Compound & System & Theory & Remark & Result \\
\hline
pristine (110) surface of rutile TiO$_{2}$ & ordered monolayer of the thiol C12H10S (R-SH → RS* + H*, R = biphenyl-4-yl, H* on a surface anion) & rev-vdW-DF2 & not checked against measurements; sensitive to the slab's thickness; a small difference, which magnifies errors & grafting energy per additional molecule between grafting densities of 2.61 and 3.49 nm⁻² (negative = favourable) -0.9 eV \\
clean Al(111) & ordered monolayer of the thiol C12H10S (R-SH → RS* + ½ H2, R = biphenyl-4-yl) & BEEF-vdW on rev-vdW-DF2 geometries & not checked against measurements; a thicker slab binds a little more weakly; a small difference, which magnifies errors & grafting energy per additional molecule between grafting densities of 3.63 and 4.15 nm⁻² (negative = favourable) -0.7 eV; grafting energy per additional molecule between grafting densities of 4.15 and 4.84 nm⁻² (negative = favourable) 0.0 eV \\
uncoated RuO$_{2}$(110) substrate & ordered monolayer of the carboxylic acid C13H26O2 (R-COOH → RCOO* + H*, R = dodecyl, H* on a surface anion) & r2SCAN+rVV10 on rev-vdW-DF2 geometries & not checked against measurements; r2SCAN+rVV10's magnetism here may be an artefact; a small difference, which magnifies errors; at one density or more, not every molecule is bonded to the surface; at one density or more, protons moved, so the layer isn't quite the equation's product; at one density or more, without spin, though the layer may be magnetic & grafting energy per additional molecule between grafting densities of 3.40 and 5.10 nm⁻² (negative = favourable) -1.6 eV \\
clean Pd(111) & ordered monolayer of the phosphonic acid C8H19O3P (R-PO(OH)2 → RPO3H* + ½ H2, R = octyl) & rev-vdW-DF2 & not checked against measurements; r2SCAN+rVV10's magnetism here may be an artefact; a small difference, which magnifies errors & grafting energy per additional molecule between grafting densities of 4.36 and 5.09 nm⁻² (negative = favourable) -0.6 eV \\
pristine (110) surface of rutile SnO$_{2}$ & ordered monolayer of the phosphonic acid C11H25O4P (R-PO(OH)2 → RPO3H* + H*, R = 11-hydroxyundecyl, H* on a surface anion) & optB88-vdW on rev-vdW-DF2 geometries & not checked against measurements; sensitive to the slab's thickness; a small difference, which magnifies errors; at one density or more, not every molecule is bonded to the surface; at one density or more, a proton has passed between the heads, so the equation gives their average form & grafting energy per additional molecule between grafting densities of 3.11 and 4.66 nm⁻² (negative = favourable) -2.8 eV \\
clean Ir(111) & ordered monolayer of the alcohol C18H38O (R-OH → RO* + ½ H2, R = octadecyl) & r2SCAN+rVV10 on rev-vdW-DF2 geometries & not checked against measurements; a thicker slab probably binds a little more strongly; a small difference, which magnifies errors & grafting energy per additional molecule between grafting densities of 3.93 and 4.49 nm⁻² (negative = favourable) -1.2 eV; grafting energy per additional molecule between grafting densities of 4.49 and 5.24 nm⁻² (negative = favourable) 0.0 eV \\
clean Ta(110) & ordered monolayer of the thiol C18H38S (R-SH → RS* + ½ H2, R = octadecyl) & r2SCAN+rVV10 on rev-vdW-DF2 geometries & not checked against measurements; a small difference, which magnifies errors & grafting energy per additional molecule between grafting densities of 3.72 and 4.35 nm⁻² (negative = favourable) -3.7 eV; grafting energy per additional molecule between grafting densities of 4.35 and 5.21 nm⁻² (negative = favourable) -3.7 eV \\
clean Cu(110) & ordered monolayer of the thiol C8H18S (R-SH → RS* + ½ H2, R = octyl) & BEEF-vdW on rev-vdW-DF2 geometries & not checked against measurements; without the metal adatoms that real thiolates bind; a thicker slab binds a little more weakly; a small difference, which magnifies errors & grafting energy per additional molecule between grafting densities of 3.72 and 4.46 nm⁻² (negative = favourable) -1.1 eV; grafting energy per additional molecule between grafting densities of 4.46 and 5.58 nm⁻² (negative = favourable) -1.6 eV \\
pristine Ta-terminated θ-TaN (0001) surface & ordered monolayer of the carboxylic acid C9H18O2 (R-COOH → RCOO* + ½ H2, R = octyl) & rev-vdW-DF2 & not checked against measurements; the uncoated surface has a lower, rebuilt form; a small difference, which magnifies errors; at one density or more, a carboxylate has bent over, and binds through its carbon too & grafting energy per additional molecule between grafting densities of 3.84 and 4.48 nm⁻² (negative = favourable) -3.0 eV; grafting energy per additional molecule between grafting densities of 4.48 and 5.38 nm⁻² (negative = favourable) -1.7 eV \\
clean Mo(110) & ordered monolayer of the phosphonic acid C11H26NO3P (R-PO(OH)2 → RPO3H* + ½ H2, R = 11-aminoundecyl) & BEEF-vdW on rev-vdW-DF2 geometries & not checked against measurements; a small difference, which magnifies errors & grafting energy per additional molecule between grafting densities of 3.58 and 4.09 nm⁻² (negative = favourable) -4.2 eV; grafting energy per additional molecule between grafting densities of 4.09 and 4.77 nm⁻² (negative = favourable) -3.2 eV \\
bare rutile GeO2(110) & ordered monolayer of the alcohol C12H26O (R-OH → RO* + H*, R = dodecyl, H* on a surface anion) & r2SCAN+rVV10 on rev-vdW-DF2 geometries & not checked against measurements; sensitive to the slab's thickness; a small difference, which magnifies errors; at one density or more, protons moved, so the layer isn't quite the equation's product & grafting energy per additional molecule between grafting densities of 2.80 and 3.74 nm⁻² (negative = favourable) -2.5 eV; grafting energy per additional molecule between grafting densities of 3.74 and 4.20 nm⁻² (negative = favourable) -1.0 eV \\
clean Pt(111) & ordered monolayer of the carboxylic acid C9H18O2 (R-COOH → RCOO* + ½ H2, R = octyl) & BEEF-vdW on rev-vdW-DF2 geometries & not checked against measurements; a small difference, which magnifies errors & grafting energy per additional molecule between grafting densities of 3.75 and 4.28 nm⁻² (negative = favourable) -0.9 eV; grafting energy per additional molecule between grafting densities of 4.28 and 5.00 nm⁻² (negative = favourable) 0.4 eV \\
adsorbate-free wurtzite-structure ZnO(10$\bar{1}$0) & ordered monolayer of the thiol C11H22S (R-SH → RS* + H*, R = undec-10-enyl, H* on a surface anion) & BEEF-vdW on rev-vdW-DF2 geometries & not checked against measurements; a small difference, which magnifies errors & grafting energy per additional molecule between grafting densities of 2.98 and 3.98 nm⁻² (negative = favourable) -2.2 eV; grafting energy per additional molecule between grafting densities of 3.98 and 4.47 nm⁻² (negative = favourable) -1.9 eV \\
bare Co(0001) & ordered monolayer of the carboxylic acid C7HF5O2 (R-COOH → RCOO* + ½ H2, R = pentafluorophenyl) & BEEF-vdW on rev-vdW-DF2 geometries & not checked against measurements; a small difference, which magnifies errors & grafting energy per additional molecule between grafting densities of 2.72 and 3.17 nm⁻² (negative = favourable) -1.9 eV; grafting energy per additional molecule between grafting densities of 3.17 and 3.81 nm⁻² (negative = favourable) -1.5 eV \\
H-passivated Ge(111) surface with one H per top-layer Ge & ordered monolayer of the alkyne C10H18 (Ge-H* + R-C≡CH → Ge-CH=CHR*, R = octyl) & optB88-vdW on rev-vdW-DF2 geometries & not checked against measurements; a small difference, which magnifies errors & grafting energy per additional molecule between grafting densities of 3.61 and 4.81 nm⁻² (negative = favourable) -3.1 eV \\
uncoated MgO(100) substrate & ordered monolayer of the amine C6H7N (R-NH2 → RNH2*, R = phenyl) & optB88-vdW on rev-vdW-DF2 geometries & not checked against measurements; a small difference, which magnifies errors; at one density or more, not every molecule is bonded to the surface & grafting energy per additional molecule between grafting densities of 3.79 and 4.55 nm⁻² (negative = favourable) -0.9 eV \\